DFT (r2SCAN) predicts that SmGdV2O8 in I-4m2 has a principal EFG component V_zz at the Gd site of 4.83 ×10²¹ V/m², a η_Q(Gd) of 0.00, a magnitude of the Gd quadrupole coupling constant of 148 MHz and a highest-frequency Gd NQR line of 74.2 MHz.
DFT (r2SCAN) predicts that ZrNiZn2 in Cmcm has a principal EFG component V_zz at the Zr site of 4.33 ×10²¹ V/m², a η_Q(Zr) of 0.06, a magnitude of the Zr quadrupole coupling constant of 18.4 MHz, a highest-frequency Zr NQR line of 5.52 MHz, a principal EFG component V_zz at the Ni site of 4.23 ×10²¹ V/m² and a η_Q(Ni) of 0.30.
DFT (r2SCAN) predicts that TlIn(SeO₄)₂ in C2/m has a principal EFG component V_zz at the Se site of -5.84 ×10²¹ V/m² and a η_Q(Se) of 0.25.
DFT (r2SCAN) predicts that Y₃Mg₃PdCuAu in P6̄ has a principal EFG component V_zz at the Y site of 3.59 ×10²¹ V/m², a η_Q(Y) of 0.09, a principal EFG component V_zz at the Mg site of -0.26 ×10²¹ V/m², a η_Q(Mg) of 0.67, a magnitude of the Mg quadrupole coupling constant of 1.26 MHz and a highest-frequency Mg NQR line of 0.353 MHz.